formula	symmetry	method	result
triclinic CuNiF6	P-1, #2	r2SCAN+U	density 4.56 g/cc; ΔE vs. competing phases 27 meV/atom
La3TiBi5	P63/mcm	r2SCAN	magnetization M 0.00 μB/atom
cubic Rb2GeBr6	Fm-3m, #225	HSEsol	magnetization M 0.00 μB/atom
hexagonal HfTaN2	P6_3/mmc, #194	r2SCAN	calculated band gap 0.00 eV